[DFT-r2SCAN] Yb-Ga compound YbGa2 (P6/mmm): interband ε2 (3 eV) = 9.0, interband ε2 (5 eV) = 7.2